1. Y₅Al₂Te (I4/mcm, #140): r2SCAN meta-GGA log moment slope with log volume 1.13, hydrostatic bulk modulus 53.6 GPa